Simulation summary

Compound & System & Theory & Remark & Result \\
\hline
a free-standing (001) film of 6 cation layers cut from tetragonal (P42/nmc) Hf0.5Zr0.5O2 & indexed on a 3.6 × 3.6 × 5.2 Å cell, Hf and Zr in alternate planes, with 2 × (O replaced by 2 F) on each face per 26 Å² cell & r²SCAN on r²SCAN+rVV10 geometries & not checked against measurements; the film left that phase as it relaxed, and what it became depends on the search & excess energy per surface area (mean of both faces, relative to the crystal and free HF and H2O at 0 K) -1.405 J/m²; energy relative to the bulk monoclinic (P21/c) phase and free HF and H2O at 0 K -260.9 meV per cation; energy change from the bare film (per O replaced by 2 F, taking up HF and giving off H2O, negative if favorable) -2.265 eV; magnitude of the difference between its faces' vacuum levels 0.01 eV \\
unsupported 8-cation-layer (111) slab cleaved from ferroelectric o-HfO$_{2}$ (Pca21) & polar axis c, with 4 H2O taken up on each face per 45 Å² cell & LDA on r²SCAN+rVV10 geometries & not checked against measurements; includes the effect of the field from its faces' net charge & excess energy per surface area (mean of both faces, relative to the crystal and free H2O at 0 K) -0.465 J/m²; energy relative to the bulk monoclinic (P21/c) phase and free H2O at 0 K -32.8 meV per cation \\
unsupported 8-cation-layer (011) slab cleaved from ferroelectric o-ZrO$_{2}$ (Pca21) & polar axis c, with 1 × (O added as a peroxide) on each face per 38 Å² cell, faces named by its polarization as cut & LDA on r²SCAN+rVV10 geometries & not checked against measurements; the film left that phase as it relaxed, and what it became depends on the search & excess energy per surface area (mean of both faces, relative to the crystal and free O2 at 0 K) 1.321 J/m²; energy relative to the bulk monoclinic (P21/c) phase and free O2 at 0 K 430.0 meV per cation; vacuum level at the polarization's positive face minus that at its negative face -0.01 eV \\